HSE06 on r2SCAN geometries run on amorphous In-Ga-Zn-O (In:Ga:Zn = 2:1:3), O atom (bonded to 1 In, 1 Ga and 2 Zn; 3.55 Å from the defect) at an O vacancy (charge 0; the missing O was bonded to 1 In and 3 Zn; nearest metals In at 1.4 Å, Zn at 1.9 Å, Zn at 2.0 Å, Zn at 2.2 Å and Zn at 3.2 Å) (remark: such values missed their lab check; a learned potential made the glass) finished: electric quadrupole coupling constant C_Q of the O-17 nucleus = 4.73 MHz